4H-SiC (P63mc, No. 186), F_C–F_i complex, lowest formation energy configuration for each q | HSE06 hybrid DFT (remark: not checked against measurements) | (+1/0) charge transition level above the VBM at -1.5% hydrostatic volume change 2.650 eV | (+1/0) charge transition level above the VBM at +1.5% hydrostatic volume change 2.613 eV | (+1/0) charge transition level above the VBM at -2% biaxial strain in the (001) plane 2.541 eV | (+1/0) charge transition level above the VBM at +2% biaxial strain in the (001) plane 2.508 eV | (+1/0) charge transition level above the VBM at -1% strain under uniaxial stress along [100], most favorable defect orientation 2.596 eV | (+1/0) charge transition level above the VBM at +1% strain under uniaxial stress along [100], most favorable defect orientation 2.608 eV
β-Si3N4 (P63/m, No. 176), point defect C_i, lowest formation energy configuration for each q | HSE06 hybrid DFT (remark: the supercell may bias an open shell's anisotropy; not checked against measurements) | (-1/-2) charge transition level above the VBM at -1.5% hydrostatic volume change 3.494 eV | (-1/-2) charge transition level above the VBM at +1.5% hydrostatic volume change 3.343 eV | (-1/-2) charge transition level above the VBM at -2% biaxial strain in the (001) plane 3.529 eV | (-1/-2) charge transition level above the VBM at +2% biaxial strain in the (001) plane 3.289 eV | (-1/-2) charge transition level above the VBM at -1% strain under uniaxial stress along [100], most favorable defect orientation 3.362 eV | (-1/-2) charge transition level above the VBM at +1% strain under uniaxial stress along [100], most favorable defect orientation 3.280 eV